DFT results

Compound	System	Functional	Remark	Magnitude of the vacuum potential step across the slab [eV]
a free-standing (101) film of 5 cation layers cut from tetragonal (P42/nmc) HfO2	indexed on a 3.6 × 3.6 × 5.2 Å cell, with 4 × (O replaced by NH) on each face per 45 Å² cell	LDA on r²SCAN+rVV10 geometries	not checked against measurements; it may have no barrier to the lower form; sensitive to the arrangement of H; only metastable	0.01
a free-standing (110) film of 8 cation layers cut from monoclinic (P21/c) Hf0.5Zr0.5O2	Hf and Zr in alternate planes, with 3 H2O taken up on each face per 38 Å² cell	LDA on r²SCAN+rVV10 geometries	not checked against measurements; sensitive to the arrangement of H	0.08
a free-standing (010) film of 6 cation layers cut from monoclinic (P21/c) ZrO2	with 2 H2O taken up on each face per 27 Å² cell	r²SCAN on r²SCAN+rVV10 geometries	not checked against measurements; sensitive to the arrangement of H	0.55